Calculated properties

According to HISS, Zr3Te in P4/mmm has a density of states within about 0.4 eV of the Fermi energy of 0.603 states/eV per atom.

According to r²SCAN+rVV10, O substituting for N (ON) in B1 ZrN (1 in 16) has a density of states within about 0.4 eV of the Fermi energy of 0.311 states/eV per atom.

According to r2SCAN, a neutral Rh-on-Ga antisite in La3Rh4Ga2 in C2/m (27-atom cell) has a density of states within about 0.4 eV of the Fermi energy of 0.606 states/eV per atom.

At the HSE06 level, a neutral Sc antisite on the In site (ScIn) in ScPd5In2 in I4/mmm (32-atom cell) shows a density of states within about 0.4 eV of the Fermi energy of 0.249 states/eV per atom.

According to MS-B86bl, Mn substituting for Cu (MnCu) in Ru2NiCu in P4/mmm (1 in 9) has a density of states within about 0.4 eV of the Fermi energy of 1.142 states/eV per atom, a spin polarization near the Fermi level of 1.82 % and a largest single-site spin moment (m_max) of 3.163 Bohr magnetons.

According to HSE06, P substituting for Te (PTe) (next to 4 Te) in BiSbTe3 in C2/m (8.33% P) has a density of states within about 0.4 eV of the Fermi energy of 0.256 states/eV per atom.

According to HSE06, a neutral Pt antisite on the Te site (PtTe) in Ti6PtTe2 in P-62m (27-atom cell) has a density of states within about 0.4 eV of the Fermi energy of 0.586 states/eV per atom.

At the r2SCAN level, a neutral F vacancy (VF) (5-fold site) in Fr2CuF5 in P4/mmm (32-atom cell) shows a density of states within about 0.4 eV of the Fermi energy of 0.078 states/eV per atom and a largest single-site spin moment (m_max) of 1.174 Bohr magnetons.

According to BEEF-vdW, a neutral Ga vacancy (VGa) (11-fold site) in YZnGa5 in P4/mmm (28-atom cell) has a density of states within about 0.4 eV of the Fermi energy of 0.363 states/eV per atom.

According to r2SCAN, Fe2Pd9Ni in P4/mmm has a density of states within about 0.4 eV of the Fermi energy of 0.822 states/eV per atom, a spin polarization near the Fermi level of -47.07 % and a largest single-site spin moment (m_max) of 3.554 Bohr magnetons.

At the r²SCAN+rVV10 level, Sc3ZrO6 in P21/m shows a density of states within about 0.4 eV of the Fermi energy of 0.095 states/eV per atom.

At the HSE06 level, Ga substituting for Cr (4-fold site) in Cr23C6 in Fm-3m (1 in 23) shows a density of states within about 0.4 eV of the Fermi energy of 0.566 states/eV per atom.

According to HSE06, a neutral Si vacancy (site 1 of 6) in SnSi3C in R3m (40-atom cell) has a density of states within about 0.4 eV of the Fermi energy of 0.119 states/eV per atom.

At the r2SCAN level, Al substituting for Ni (AlNi) in Ni3C in R-3c (16.7% Al) shows a density of states within about 0.4 eV of the Fermi energy of 0.365 states/eV per atom.

At the LDA level, Tl2TaCl6 in P-3m1 shows a density of states within about 0.4 eV of the Fermi energy of 0.635 states/eV per atom.

At the HISS level, Ti3Pt in Pm-3n shows a density of states within about 0.4 eV of the Fermi energy of 0.807 states/eV per atom.